DFT results

Sc3NiSn2 in Pnma by r2SCAN+rVV10, from the optical spectrum => conduction-electron plasma energy 1.47 eV
Ni4SiB in P21/m by r2SCAN, from the optical spectrum => conduction-electron plasma energy 3.40 eV
α′-FeCo by r2SCAN, from the optical spectrum => conduction-electron plasma energy 7.13 eV
VCu in P4/nmm by r2SCAN, from the optical spectrum => conduction-electron plasma energy 3.55 eV